Simulation summary

Within B3LYP-D4/C-PCM with no outer waters, aqueous [MnCl(OH)(H2O)4]⁺ (octahedral, quintet) is found to have a highest harmonic wavenumber of 3817 cm-1.